Computed values

We ran DFT-r2SCAN on a Ga atom (neighbours O at 1.79, 1.83 and 1.88 Å; H at 1.64 Å; nearest metal Ga at 2.94 Å; 1.64 Å from the defect) at an O vacancy holding one H (charge -1; as H on metal; the missing O was bonded to 1 In, 2 Ga and 1 Zn; nearest metals Zn at 1.8 Å, Ga at 2.2 Å, Ga at 2.4 Å, In at 2.5 Å and Ga at 2.9 Å) in InGaZnO4 (amorphous) (remark: such values missed their lab check; a learned potential made the glass; it may ionize in a larger cell; metals trap two of the electrons, and in HSE06 such forms are almost never as stable as charge +1; includes a lasting rearrangement of the glass) and found that its ⁷¹Ga quadrupole coupling C_Q (eQV_zz/h) is 19.4 MHz and its EFG asymmetry parameter η is 0.52.